When CrCu₄ (I4/m) is calculated with EV93, the net magnetic moment μ is 0.68 Bohr magnetons per atom.
When AlAsGa₅N₅ (P6̄m2) is calculated with rev-vdW-DF2, the mean atomic volume is 14.5 Å^3/atom.
When NbW2Co4 (I4mm) is calculated with PBEsol+DMFT, the calculated energy band gap is 0.00 eV.
When Cl₃F₃GeSi (C2/m) (at 3 GPa) is calculated with HSE06+D3, the mean atomic volume is 20.1 Å^3/atom.
When ordered WS₀.₅Se₁.₂₅Te₀.₂₅ (P3m1) is calculated with r²SCAN+rVV10, the E_form is -0.60 eV/atom.
We ran DFT-r2SCAN on Al₈Pb (I4/mmm) (on the lattice of Al8Ge) and found that its bulk modulus B is 114 GPa.
When MnCl2 (P4/nbm) is calculated with DFT-r2SCAN, the electron effective mass m* is 1.00 m0.
When AgAuIn4 (Ama2) is calculated with MACE-MPA-0 (machine-learned potential), the E_form is -0.06 eV/atom.
We ran DFT-r2SCAN on Br₆CaK₂Pb (Fm3̄m) and found that its E_form is -1.85 eV/atom.
We ran DFT (LDA) on Bi₂LuY (P4/mmm) and found that its mean atomic volume is 28.7 Å^3/atom.
We ran DFT-HSE06 on LaNa₂Te₄Y (P2/m) and found that its calculated energy band gap is 1.96 eV.
We ran DFT-PBEsol on Fe₃MnN₄ (Pc) and found that its electronic density of states near the Fermi level (within about 0.4 eV) is 0.732 states/eV per atom.
We ran DFT-PBEsol on Ge₄MoTaV₄Zr₂ (I4mm) (on the lattice of Zr2Ti4TaMoGe4) and found that its electronic density of states near the Fermi level (within about 0.4 eV) is 0.612 states/eV per atom, its shear modulus (VRH average) is 58.20 GPa, its VRH-averaged elastic modulus E is 153.1 GPa, its elastic constant C11 is 313.2 GPa, its elastic constant C12 is 27.19 GPa and its elastic constant C13 is 74.72 GPa.
When InScYZn (P4̄3m) is calculated with DFT-PBEsol, the speed of sound (longitudinal, polycrystalline) is 4.555 km/s, the transverse sound velocity vt of the polycrystalline aggregate is 2.571 km/s and the Debye temperature (elastic) is 304.8 K.
When Al₃Cu₂Ni₂ (I4mm) (-1.2% biaxial strain in the (001) plane) is calculated with PET-MAD-S 1.6 (machine-learned potential), the elastic strain energy is 1.536 meV per atom and the average in-plane stress (σxx + σyy)/2 (tensile > 0) is -1.677 GPa.
We ran HSE06+BSE on PbZrO3 (R-3c) and found that its reflectivity at 589 nm is 20.19 % and its RI at 589 nm is 2.632. In the lab, PbZrO3 (Pbam) shows a refractive index of 2.16 (at 589 nm, least principal value).
When BaO₆RuTi (P3̄1m) (at 4.5 GPa) is calculated with SevenNet-0 (machine-learned potential), the mean atomic volume is 14.3 Å^3/atom.
When CuGaTi2O6 (R3) (-3.6% biaxial strain in the (10-10) plane, other dimensions held) is calculated with DFT-HSE06, the calculated minimum vertical band gap is 2.105 eV.
When Pt₅Si₂Y₂ (P4/mmm) is calculated with HSEsol, the mean atomic volume is 16.6 Å^3/atom.
We ran DFT (LDA) on C₇H₁₀O₅ (P2₁) (at 6 GPa) and found that its calculated minimum vertical band gap is 4.044 eV.
When GeN₄Y₂Zn (I4̄2m) is calculated with DFT-HSE06, the mean atomic volume is 14.7 Å^3/atom.
We ran DFT (LDA) on C₄H₇BrClNS₂ (Cc) (remark: doubtful: it includes the strain energy of another functional's geometry) and found that its E_form is -0.21 eV/atom.
When Ag₂BaMgO₈V₂ (P3̄) (-0.8% uniaxial strain along [0001]) is calculated with DFT-PBEsol, the mean atomic volume is 13.2 Å^3/atom.
We ran LAK on calcite-type GaBO3 (R-3c) and found that its median optical transition energy is 12.83 eV.
When Mo₃S₈Ta (Imm2) (at 3 GPa) is calculated with optB88-vdW, the electronic density of states near the Fermi level (within about 0.4 eV) is 0.271 states/eV per atom.
We ran DFT-HSE06 on AsGeSc₄Te₂ (P2/m) and found that its Debye temperature (elastic) is 360.1 K.
When Fe₂LaSn (P6₃/mmc) is calculated with DFT-r2SCAN (remark: doubtful), the bulk modulus B is 72 GPa.
When W2Ru4IrPt (P1) is calculated with DFT-PBEsol, the mean atomic volume is 14.1 Å^3/atom.
When As₃SbSe₆ (P2₁/m) is calculated with evGW@r²SCAN, the calculated energy band gap is 0.99 eV.
When CdGeILa (R3̄m) is calculated with r²SCAN+D3(BJ), the density is 5.965 g/cm³, the average nearest-neighbor distance is 2.957 Å, the unit-cell parameter a is 4.495 Å, the c-axis length is 43.04 Å and the avg. NN distance at the Cd site (4 neighbors) is 2.769 Å.
We ran PET-OMat-S (machine-learned potential) on BiCo₂F₉ (P321) and found that its bulk modulus B is 16 GPa.
When cesium hexafluoroosmate(V) (R3̄m) (+0.5% uniaxial strain along [1-100]) is calculated with OFR2 (remark: doubtful), the harmonic mean of the directional hole effective masses is 9.082 m0.